crystal	space group	functional	calculated band gap [eV]
Ca2AgAu4Ga3	P-4m2	DFT-r2SCAN	0.00
IrPtP	P2_1/c	DFT-HSE06	0.00